We ran DFT (r2SCAN) on a dilute Tl solute in Hf4ZrN5 [I4/m] and found that its heat of solution of thallium on the zirconium sublattice is 5.16 eV, its heat of solution of thallium on the zirconium sublattice at the solubility limit is 5.16 eV and its volume change per Tl atom substituting for Zr is 10.4 Å3.